Computed values

C26H26Cl2N2S3 in P-1 by HSE06+D3(BJ) -> calculated Eg 1.55 eV